Relaxed structures from a DFT study of Ru on Ga's site in InGaAs2 (P-4m2)

They can include metastable forms and reference structures, such as a clean host or a free molecule. Learned potentials proposed many of the starting structures, and made any amorphous part.

A periodic cell (As108Ga53In54Ru, net moment 1 μB), relaxed in HSE06:
216
Lattice="12.459 -12.459 0 12.459 12.459 0 0 0 17.7673" pbc="T T T"
In 8.314 -8.305 0.003
In 12.486 -8.315 0.043
In 16.584 -8.315 0.043
In 0.022 0.008 0.036
In 4.131 0.008 0.036
In 8.297 0.003 0.002
In 20.773 0.003 0.002
In 8.298 4.154 0.003
As 8.307 -6.226 1.593
As 12.461 -6.209 1.597
As 16.609 -6.209 1.597
As 4.153 -2.097 1.591
As 8.305 -2.076 1.593
As 12.458 -2.069 1.592
As 16.613 -2.069 1.592
As 20.766 -2.076 1.593
As 8.271 2.078 1.599
As 12.448 2.078 1.596
As 16.623 2.078 1.596
As 20.8 2.078 1.599
As 8.305 6.233 1.593
As 12.458 6.224 1.591
As 16.613 6.224 1.591
As 12.459 10.362 1.591
As 12.586 -10.389 1.679
As 4.026 2.07 1.679
Ga 10.426 -10.386 2.976
Ga 10.384 -6.226 2.959
Ga 14.535 -6.157 2.966
Ga 18.687 -6.226 2.959
Ga 6.227 -2.087 2.957
Ga 10.381 -2.079 2.959
Ga 14.535 -2.052 2.958
Ga 18.689 -2.078 2.959
Ga 6.186 2.073 2.976
Ga 10.363 2.073 2.964
Ga 14.535 2.074 2.961
Ga 18.708 2.073 2.964
Ga 10.382 6.224 2.958
Ga 14.535 6.201 2.956
Ga 18.689 6.224 2.958
Ga 14.535 10.299 2.951
Ga 10.385 10.372 2.957
Ru 2.076 2.072 3.07
As 14.535 -8.274 4.236
As 2.077 -0.035 4.215
As 10.386 -8.301 4.328
As 6.231 -4.16 4.329
As 10.382 -4.151 4.33
As 18.689 -4.151 4.33
As 14.535 -4.104 4.34
As 6.228 -0.01 4.327
As 10.378 -0.002 4.328
As 14.535 0.011 4.332
As 18.693 -0.002 4.328
As 22.843 -0.01 4.327
As 14.535 4.139 4.332
As 6.226 4.158 4.328
As 10.377 4.15 4.328
As 18.694 4.15 4.328
As 10.381 8.299 4.329
As 14.535 8.255 4.338
In 8.31 -8.303 5.924
In 12.482 -8.293 5.893
In 16.589 -8.293 5.893
In 8.306 -4.152 5.923
In 12.456 -4.142 5.926
In 16.615 -4.142 5.926
In 0.025 0 5.886
In 4.128 0 5.886
In 8.302 0.001 5.924
In 12.455 0.005 5.923
In 16.616 0.005 5.923
In 20.769 0.001 5.924
In 8.302 4.156 5.924
In 12.455 4.152 5.922
In 16.615 4.152 5.922
In 8.306 8.307 5.923
In 12.455 8.299 5.923
In 16.615 8.299 5.923
As 12.471 -10.379 7.485
As 8.308 -6.227 7.518
As 12.465 -6.226 7.51
As 16.606 -6.226 7.51
As 4.144 -2.071 7.502
As 8.304 -2.075 7.518
As 12.456 -2.069 7.522
As 16.615 -2.069 7.522
As 20.767 -2.075 7.518
As 4.141 2.08 7.485
As 8.302 2.078 7.515
As 12.456 2.079 7.52
As 16.615 2.079 7.52
As 20.769 2.078 7.515
As 8.303 6.232 7.518
As 12.456 6.226 7.521
As 16.615 6.226 7.521
As 12.468 10.388 7.502
Ga 10.396 -10.385 8.866
Ga 6.233 -6.233 8.887
Ga 10.388 -6.234 8.88
Ga 14.535 -6.23 8.882
Ga 6.224 -2.073 8.876
Ga 10.379 -2.077 8.888
Ga 14.535 -2.077 8.886
Ga 18.692 -2.077 8.888
Ga 2.076 2.074 8.866
Ga 6.216 2.074 8.866
Ga 10.377 2.074 8.885
Ga 14.535 2.074 8.884
Ga 18.693 2.074 8.885
Ga 6.224 6.225 8.88
Ga 10.379 6.226 8.887
Ga 14.535 6.225 8.885
Ga 10.388 10.386 8.876
Ga 14.535 10.379 8.88
As 10.391 -8.312 10.244
As 14.535 -8.311 10.243
As 6.227 -4.151 10.249
As 2.076 0.001 10.243
As 6.221 0.003 10.244
As 22.85 0.003 10.244
As 6.221 4.147 10.244
As 10.385 8.308 10.249
As 10.382 -4.156 10.252
As 14.535 -4.154 10.252
As 18.689 -4.156 10.252
As 10.377 0 10.255
As 14.535 0 10.254
As 18.694 0 10.255
As 10.377 4.15 10.255
As 14.535 4.15 10.253
As 18.694 4.15 10.255
As 14.535 8.304 10.251
In 8.317 -8.309 11.843
In 12.464 -8.307 11.843
In 16.607 -8.307 11.843
In 4.153 -4.151 11.846
In 8.305 -4.152 11.849
In 12.458 -4.151 11.847
In 16.613 -4.151 11.847
In 0.005 0.004 11.843
In 4.148 0.004 11.843
In 8.296 0.005 11.844
In 12.457 0.003 11.845
In 16.614 0.003 11.845
In 20.775 0.005 11.844
In 8.295 4.15 11.843
In 12.457 4.153 11.845
In 16.614 4.153 11.845
In 8.307 8.307 11.849
In 12.459 8.308 11.846
As 12.463 -10.381 13.442
As 8.318 -6.235 13.442
As 12.463 -6.23 13.439
As 16.608 -6.23 13.439
As 4.15 -2.073 13.439
As 8.296 -2.071 13.441
As 12.457 -2.073 13.44
As 16.614 -2.073 13.44
As 20.775 -2.071 13.441
As 4.149 2.078 13.442
As 8.294 2.078 13.445
As 12.456 2.078 13.441
As 16.615 2.078 13.441
As 20.777 2.078 13.445
As 8.294 6.224 13.442
As 12.456 6.229 13.439
As 16.615 6.229 13.439
As 12.462 10.386 13.439
Ga 10.394 -10.386 14.817
Ga 6.237 -6.237 14.802
Ga 10.396 -6.238 14.816
Ga 14.535 -6.232 14.81
Ga 18.675 -6.238 14.816
Ga 6.22 -2.073 14.814
Ga 10.376 -2.076 14.803
Ga 14.535 -2.077 14.805
Ga 18.695 -2.076 14.803
Ga 2.076 2.072 14.816
Ga 6.218 2.073 14.817
Ga 10.375 2.074 14.805
Ga 14.535 2.073 14.806
Ga 18.695 2.074 14.805
Ga 10.375 6.222 14.802
Ga 14.535 6.223 14.804
Ga 10.392 10.386 14.814
Ga 14.535 10.379 14.808
As 10.406 -8.316 16.198
As 14.535 -8.308 16.182
As 6.233 -4.159 16.167
As 10.38 -4.152 16.169
As 14.535 -4.152 16.172
As 18.691 -4.152 16.169
As 2.076 -0.005 16.181
As 6.21 0.003 16.193
As 10.375 0 16.174
As 14.535 0 16.175
As 18.696 0 16.174
As 22.861 0.004 16.193
As 6.206 4.143 16.198
As 10.375 4.149 16.174
As 14.535 4.149 16.174
As 18.696 4.149 16.174
As 10.379 8.3 16.167
As 14.535 8.299 16.17
In 8.306 -4.152 17.765
In 12.456 -4.144 17.761
In 16.615 -4.144 17.761
In 12.454 0.004 17.765
In 16.617 0.004 17.765
In 12.454 4.15 17.764
In 16.617 4.15 17.764
In 8.306 8.307 17.765
In 12.455 8.296 17.757
In 16.616 8.296 17.757

A periodic cell (As108Ga53In54Ru, charge +1), relaxed in HSE06:
216
Lattice="12.459 -12.459 0 12.459 12.459 0 0 0 17.7673" pbc="T T T"
In 8.304 -8.302 0.003
In 12.475 -8.293 0.001
In 16.595 -8.293 0.001
In 8.305 -4.151 -0.001
In 0.016 -0.007 0.003
In 4.137 -0.007 0.003
In 8.306 0 0.003
In 12.46 0.002 0.001
In 16.611 0.002 0.001
In 20.764 0 0.003
In 8.308 4.157 0.003
In 12.46 4.154 0.001
In 16.611 4.154 0.001
In 8.307 8.308 -0.001
As 8.304 -6.226 1.594
As 12.452 -6.225 1.592
As 16.619 -6.225 1.592
As 4.158 -2.078 1.593
As 8.307 -2.076 1.594
As 12.458 -2.077 1.595
As 16.613 -2.077 1.595
As 20.764 -2.076 1.594
As 8.286 2.079 1.594
As 12.452 2.078 1.596
As 16.619 2.078 1.596
As 20.785 2.079 1.594
As 8.308 6.233 1.594
As 12.458 6.233 1.594
As 16.613 6.233 1.594
As 12.454 10.381 1.593
As 12.541 -10.378 1.656
As 4.07 2.081 1.656
Ga 14.535 -6.244 2.93
Ga 2.076 -2.07 2.935
Ru 2.076 2.064 2.948
Ga 10.385 -10.384 2.993
Ga 10.376 -6.225 2.961
Ga 6.235 -2.086 2.96
Ga 10.382 -2.08 2.961
Ga 14.535 -2.092 2.956
Ga 18.689 -2.08 2.961
Ga 6.227 2.075 2.993
Ga 10.373 2.073 2.968
Ga 14.535 2.073 2.963
Ga 18.698 2.073 2.968
Ga 6.236 6.234 2.961
Ga 10.383 6.227 2.96
Ga 14.535 6.238 2.956
Ga 18.688 6.227 2.96
Ga 10.377 10.373 2.96
As 14.535 -8.412 4.256
As 10.378 -8.301 4.331
As 6.231 -4.156 4.329
As 10.382 -4.153 4.329
As 14.535 -4.181 4.326
As 18.689 -4.153 4.329
As 6.233 -0.008 4.33
As 10.381 -0.003 4.328
As 14.535 -0.011 4.325
As 18.69 -0.003 4.328
As 22.838 -0.008 4.33
As 2.076 0.089 4.27
As 6.234 4.158 4.331
As 10.381 4.152 4.328
As 14.535 4.158 4.325
As 18.69 4.152 4.328
As 10.381 8.303 4.329
As 14.535 8.326 4.328
In 12.447 -12.439 5.923
In 12.451 -8.324 5.918
In 4.155 -4.152 5.919
In 8.306 -4.151 5.923
In 12.459 -4.151 5.919
In 16.612 -4.151 5.919
In 4.164 0.02 5.923
In 8.313 0.002 5.931
In 12.461 0.002 5.922
In 16.61 0.002 5.922
In 20.757 0.002 5.931
In 4.161 4.135 5.918
In 8.314 4.155 5.931
In 12.461 4.154 5.922
In 16.61 4.155 5.922
In 20.757 4.155 5.931
In 8.306 8.307 5.923
In 12.457 8.307 5.919
As 12.459 -10.38 7.526
As 8.306 -6.226 7.518
As 12.47 -6.235 7.502
As 16.601 -6.235 7.502
As 4.143 -2.07 7.505
As 8.307 -2.077 7.517
As 12.46 -2.077 7.515
As 16.611 -2.077 7.515
As 20.764 -2.077 7.517
As 4.153 2.079 7.526
As 8.308 2.078 7.52
As 12.46 2.078 7.516
As 16.611 2.078 7.516
As 20.763 2.078 7.519
As 8.306 6.233 7.518
As 12.459 6.233 7.515
As 16.611 6.233 7.515
As 12.468 10.389 7.505
Ga 6.229 -6.23 8.884
Ga 10.385 -6.24 8.877
Ga 14.535 -6.236 8.883
Ga 2.076 -2.076 8.885
Ga 6.23 -2.07 8.878
Ga 10.384 -2.081 8.884
Ga 14.535 -2.08 8.883
Ga 18.686 -2.081 8.884
Ga 22.841 -2.07 8.878
Ga 2.076 2.073 8.893
Ga 6.238 2.075 8.89
Ga 10.386 2.074 8.886
Ga 14.535 2.074 8.884
Ga 18.685 2.074 8.886
Ga 22.833 2.075 8.89
Ga 6.227 6.219 8.877
Ga 10.383 6.228 8.884
Ga 14.535 6.227 8.883
As 10.384 -4.161 10.247
As 14.535 -4.158 10.248
As 18.687 -4.161 10.247
As 6.226 -4.15 10.247
As 10.386 8.309 10.247
As 14.535 8.306 10.249
As 10.383 -8.308 10.252
As 14.535 -8.308 10.253
As 2.076 -0.002 10.253
As 6.229 -0.001 10.253
As 10.383 -0.004 10.252
As 14.535 -0.003 10.25
As 18.688 -0.004 10.252
As 22.841 -0.001 10.253
As 6.229 4.151 10.252
As 10.383 4.152 10.252
As 14.535 4.152 10.25
As 18.688 4.152 10.252
In 8.305 -8.305 11.845
In 12.459 -8.304 11.845
In 4.153 -4.152 11.845
In 8.306 -4.152 11.844
In 12.458 -4.15 11.843
In 16.612 -4.15 11.843
In 0 0.001 11.845
In 4.153 0.001 11.845
In 8.308 0.001 11.847
In 12.46 0.002 11.845
In 16.611 0.002 11.845
In 20.763 0.001 11.847
In 4.153 4.155 11.845
In 8.307 4.154 11.845
In 12.46 4.154 11.845
In 16.611 4.154 11.845
In 8.306 8.307 11.844
In 12.459 8.307 11.845
As 12.459 -10.381 13.438
As 8.311 -6.231 13.444
As 12.46 -6.228 13.438
As 16.611 -6.228 13.438
As 4.152 -2.075 13.439
As 8.301 -2.075 13.443
As 12.458 -2.075 13.439
As 16.613 -2.075 13.439
As 20.77 -2.075 13.443
As 4.153 2.078 13.438
As 8.303 2.078 13.442
As 12.458 2.078 13.44
As 16.613 2.078 13.44
As 20.767 2.078 13.442
As 8.301 6.228 13.444
As 12.458 6.231 13.439
As 16.613 6.23 13.439
As 12.46 10.384 13.439
Ga 10.386 -10.386 14.806
Ga 6.231 -6.233 14.806
Ga 10.392 -6.232 14.811
Ga 14.535 -6.224 14.8
Ga 18.679 -6.232 14.811
Ga 6.222 -2.078 14.811
Ga 10.381 -2.078 14.805
Ga 14.535 -2.076 14.803
Ga 18.69 -2.078 14.805
Ga 2.076 2.072 14.798
Ga 6.225 2.073 14.806
Ga 10.382 2.074 14.807
Ga 14.535 2.074 14.806
Ga 18.689 2.074 14.807
Ga 10.381 6.226 14.806
Ga 14.535 6.223 14.803
Ga 10.389 10.381 14.811
Ga 14.535 10.372 14.801
As 10.386 -8.317 16.185
As 14.535 -8.309 16.165
As 6.23 -4.155 16.173
As 10.381 -4.155 16.173
As 14.535 -4.153 16.171
As 18.69 -4.155 16.173
As 2.076 -0.002 16.167
As 6.224 0.007 16.185
As 10.381 -0.002 16.175
As 14.535 -0.002 16.174
As 18.69 -0.002 16.175
As 22.847 0.007 16.185
As 6.226 4.142 16.185
As 10.382 4.151 16.175
As 14.535 4.15 16.174
As 18.689 4.151 16.175
As 10.382 8.304 16.173
As 14.535 8.302 16.171
In 12.459 -4.144 17.76
In 16.612 -4.144 17.76
In 12.46 8.301 17.76
In 16.611 8.301 17.76

A periodic cell (As108Ga53In54Ru, charge +1), relaxed in HSE06:
216
Lattice="12.459 -12.459 0 12.459 12.459 0 0 0 17.7673" pbc="T T T"
In 8.304 -8.301 0.004
In 12.475 -8.293 0.001
In 16.595 -8.293 0.001
In 8.305 -4.151 0
In 0.016 -0.007 0.003
In 4.137 -0.007 0.003
In 8.306 0 0.003
In 12.459 0.002 0.001
In 16.611 0.002 0.001
In 20.764 0 0.003
In 8.308 4.158 0.004
In 12.46 4.154 0.001
In 16.611 4.154 0.001
In 8.307 8.308 0
As 8.304 -6.226 1.595
As 12.452 -6.225 1.593
As 16.619 -6.225 1.593
As 4.158 -2.078 1.593
As 8.307 -2.076 1.594
As 12.458 -2.077 1.596
As 16.613 -2.077 1.596
As 20.764 -2.076 1.594
As 8.286 2.079 1.595
As 12.452 2.078 1.597
As 16.619 2.078 1.597
As 20.785 2.079 1.595
As 8.308 6.233 1.595
As 12.458 6.233 1.595
As 16.613 6.233 1.595
As 12.453 10.381 1.593
As 12.542 -10.378 1.657
As 4.07 2.081 1.657
Ga 14.535 -6.244 2.931
Ga 2.076 -2.07 2.936
Ru 2.076 2.065 2.95
Ga 10.385 -10.384 2.994
Ga 6.229 -6.232 2.961
Ga 10.376 -6.225 2.962
Ga 6.235 -2.086 2.961
Ga 10.382 -2.08 2.962
Ga 14.535 -2.092 2.957
Ga 18.689 -2.08 2.962
Ga 6.227 2.075 2.994
Ga 10.373 2.073 2.969
Ga 14.535 2.073 2.964
Ga 18.698 2.073 2.969
Ga 6.236 6.234 2.962
Ga 10.383 6.227 2.961
Ga 14.535 6.238 2.957
Ga 10.377 10.373 2.961
As 14.535 -8.411 4.257
As 10.378 -8.301 4.331
As 6.231 -4.156 4.329
As 10.381 -4.153 4.33
As 14.535 -4.181 4.327
As 18.689 -4.153 4.33
As 6.233 -0.008 4.331
As 10.381 -0.003 4.329
As 14.535 -0.011 4.326
As 18.69 -0.003 4.329
As 22.838 -0.008 4.331
As 2.076 0.089 4.271
As 6.234 4.158 4.331
As 10.381 4.152 4.328
As 14.535 4.158 4.326
As 18.69 4.152 4.328
As 10.381 8.303 4.329
As 14.535 8.326 4.329
In 12.447 -12.438 5.923
In 12.451 -8.324 5.918
In 4.155 -4.152 5.919
In 8.306 -4.151 5.923
In 12.459 -4.151 5.92
In 16.612 -4.151 5.92
In 4.164 0.021 5.923
In 8.313 0.002 5.931
In 12.461 0.002 5.923
In 16.61 0.002 5.923
In 20.757 0.002 5.931
In 4.161 4.135 5.918
In 8.314 4.155 5.932
In 12.46 4.155 5.923
In 16.61 4.155 5.923
In 20.757 4.155 5.932
In 8.306 8.308 5.923
In 12.457 8.307 5.919
As 12.459 -10.38 7.527
As 8.306 -6.225 7.518
As 12.47 -6.235 7.503
As 16.601 -6.235 7.503
As 4.143 -2.07 7.506
As 8.306 -2.076 7.518
As 12.46 -2.077 7.515
As 16.611 -2.077 7.515
As 20.764 -2.076 7.518
As 4.153 2.079 7.527
As 8.308 2.078 7.52
As 12.46 2.078 7.516
As 16.611 2.078 7.516
As 20.763 2.078 7.52
As 8.306 6.234 7.518
As 12.459 6.233 7.515
As 16.611 6.233 7.515
As 12.468 10.389 7.506
Ga 6.229 -6.23 8.885
Ga 10.385 -6.24 8.877
Ga 14.535 -6.236 8.883
Ga 2.076 -2.076 8.885
Ga 6.23 -2.07 8.879
Ga 10.384 -2.081 8.885
Ga 14.535 -2.08 8.883
Ga 18.686 -2.081 8.885
Ga 22.841 -2.07 8.879
Ga 2.076 2.074 8.893
Ga 6.238 2.075 8.891
Ga 10.386 2.074 8.887
Ga 14.535 2.074 8.885
Ga 18.685 2.074 8.887
Ga 22.833 2.075 8.891
Ga 6.226 6.219 8.877
Ga 10.383 6.229 8.885
Ga 14.535 6.228 8.884
As 10.383 -4.161 10.247
As 14.535 -4.158 10.249
As 18.687 -4.161 10.247
As 6.226 -4.149 10.248
As 10.386 8.31 10.248
As 10.383 -8.308 10.253
As 14.535 -8.308 10.254
As 2.076 -0.002 10.254
As 6.229 -0.001 10.253
As 10.383 -0.004 10.252
As 14.535 -0.003 10.251
As 18.688 -0.004 10.252
As 22.841 -0.001 10.253
As 6.229 4.151 10.253
As 10.383 4.152 10.252
As 14.535 4.152 10.251
As 18.688 4.152 10.252
As 14.535 8.307 10.25
In 8.305 -8.305 11.846
In 12.459 -8.304 11.845
In 4.152 -4.152 11.846
In 8.306 -4.152 11.845
In 12.458 -4.15 11.843
In 16.612 -4.15 11.843
In 0 0.001 11.846
In 4.153 0.001 11.846
In 8.307 0.001 11.847
In 12.46 0.003 11.845
In 16.611 0.003 11.846
In 20.763 0.001 11.847
In 4.153 4.155 11.845
In 8.307 4.154 11.846
In 12.46 4.154 11.846
In 16.611 4.154 11.846
In 8.306 8.307 11.845
In 12.459 8.307 11.846
As 12.459 -10.381 13.438
As 8.311 -6.231 13.444
As 12.46 -6.228 13.438
As 16.611 -6.227 13.438
As 4.152 -2.074 13.44
As 8.301 -2.075 13.444
As 12.457 -2.074 13.439
As 16.613 -2.074 13.439
As 20.77 -2.075 13.444
As 4.153 2.078 13.438
As 8.303 2.078 13.443
As 12.458 2.078 13.441
As 16.613 2.078 13.441
As 20.767 2.078 13.443
As 8.301 6.228 13.444
As 12.458 6.231 13.439
As 16.613 6.231 13.439
As 12.46 10.385 13.44
Ga 10.386 -10.386 14.806
Ga 6.231 -6.233 14.806
Ga 10.392 -6.232 14.812
Ga 14.535 -6.224 14.801
Ga 18.679 -6.232 14.812
Ga 6.222 -2.078 14.812
Ga 10.381 -2.078 14.806
Ga 14.535 -2.076 14.804
Ga 18.69 -2.078 14.806
Ga 2.076 2.073 14.799
Ga 6.225 2.073 14.806
Ga 10.382 2.074 14.808
Ga 14.535 2.074 14.806
Ga 18.689 2.074 14.808
Ga 10.381 6.226 14.806
Ga 14.535 6.223 14.804
Ga 10.389 10.381 14.812
Ga 14.535 10.373 14.802
As 10.386 -8.317 16.186
As 14.535 -8.309 16.166
As 6.23 -4.155 16.174
As 10.38 -4.155 16.174
As 14.535 -4.153 16.172
As 18.69 -4.155 16.174
As 2.076 -0.001 16.168
As 6.224 0.007 16.186
As 10.381 -0.001 16.176
As 14.535 -0.001 16.175
As 18.69 -0.001 16.176
As 22.846 0.007 16.186
As 6.226 4.142 16.186
As 10.382 4.151 16.176
As 14.535 4.15 16.175
As 18.689 4.151 16.176
As 10.382 8.304 16.174
As 14.535 8.302 16.171
In 12.459 -4.144 17.761
In 16.612 -4.144 17.761
In 12.46 8.301 17.761
In 16.611 8.301 17.761
